HSE06 gives a neutral Ca vacancy (site 3 of 3) in Ca5Mg (P4/mmm) (24-atom cell, Ca-rich) (remark: doubtful: it includes the strain energy of another functional's geometry) a formation energy of 1.1 eV.

HSE12s gives the (10-10) surface of CaAu2AgZn2 (P-3m1) (7.7 Å film) (remark: doubtful: it includes the strain energy of another functional's geometry) a surface energy γ of 1.0 J m-2.

rev-vdW-DF2 gives the Ge_Si defect in HfNi2Si2 (I4/mmm) (1 of 18 replaced) (remark: doubtful: it includes the strain energy of another functional's geometry) an energy of substitution of 0.9 eV.

OFR2 gives CaMg4NbO6 (C2/m) (remark: doubtful: it includes the strain energy of another functional's geometry) a ΔH_f of -2.4 eV/atom.

r2SCAN+D3(BJ) gives the Au_S^{0} defect (site 3 of 4) in AuAsS4 (P-1) (36-atom host supercell) an avg. 1NN radial relaxation around the defect (+ outward, − inward) of -0.152 Å and a maximum host-atom displacement of 0.474 Å.

PBEsol gives the (11-20) ScInS2 surface (P63/mmc) (slab thickness = 9.2 Å) an ionization potential of 4.2 eV.

PBEsol predicts that TaNb3S10 (P1) has a ΔH_f of -0.8 eV/atom.

PBEsol gives a slab cut parallel to the (001) plane of MgPd2As (about 8 Å thick, orientation given in the ordered crystal's axes, with zinc in place of the outermost magnesium) an electronic DOS in a window of about ±0.2 eV centered on the Fermi energy of 0.466 states/eV per atom.

PBEsol gives the (010) K2HSBr surface (P21/m) (slab thickness = 9.6 Å) a surface energy γ of 0.2 J m-2.

r2SCAN predicts that CrFe2Pt9 (P4/mmm) (remark: not the ground state) has an electronic DOS in a window of about ±0.4 eV centered on the Fermi energy of 0.831 states/eV per atom, a spin polarization near the Fermi level of 9.84 % and a max. atomic spin moment m_s of 3.609 μB.

mTASK gives the (010) ZrTa5C6 surface (Cmmm) (slab thickness = 6.7 Å) a calculated VBM–CBM gap of 0.0 eV.

LDA gives a (111) film of Mn3Sb (about 9 Å thick, with Ni for the outermost Mn) a total magnetic moment per atom of 0.9 μB/atom.